half-Heusler ScAuSn in No. 216; DFT (LDA); theoretical electronic band gap 0.18 eV
Mo2SSe2Te in No. 160, +2.4% (0001) biaxial strain, out-of-plane dimension fixed; r2SCAN+D3(BJ); mean nearest-neighbor separation 2.542 Å; smallest first-neighbour distance of sulfur 2.454 Å; longest S bond length in the first coordination shell 2.454 Å
In4GaP4Sb in No. 44; SOGGA; formation enthalpy -0.12 eV per atom
BeZnGe2As4 in I-4; SevenNet-l3i5+D3(BJ) (machine-learned potential); formation enthalpy -0.14 eV per atom